First-principles data

rev-vdW-DF2 predicts that an ordered monolayer of the phosphonic acid C11H23O3P (R-PO(OH)2 → RPO3H* + ½ H2, R = undec-10-enyl) on clean silver (111) surface (3.97 molecules per nm², 2 per cell) (remark: this kind of calculation missed its lab check; such tilts were far too large) has an average tail tilt angle from the surface normal of 44 °.